DFT results

Within r²SCAN+rVV10, polar orthorhombic (Pca21) HfO2 with N on 3.12% of the anion sites and H on 3.12% of the anion sites (stress-free, Hf32O60N2H2 cell, uniform polarization reversal with the polar and spacer layers swapping roles) is found to have a mean distance moved by the anions relative to the cations of 0.561 Å and an effective charge per anion over the polarization reversal path of -1.93 e.